Simulation summary

Within HSE06 ΔSCF, an O atom (bonded to 2 Al at 1.81 to 1.92 Å and 2 Zn at 1.99 to 2.08 Å; 3.0 Å from the defect's centre; 0.2 Å into the amorphous Al2O3 from the interface) at C on O's site with added H (charge -1; 1.6 Å into the amorphous InGaZn4O7 from the interface) in a stack of amorphous Al2O3 on amorphous InGaZn4O7 (remark: atoms' shifts narrowly missed their lab check; one small model of the interface; a lower structure may be missing; includes this model's interface dipole) is found to have a core-level shift (CLS) of O 1s from its mean binding energy inside the pristine (defect-free) amorphous InGaZn4O7 of -0.08 eV.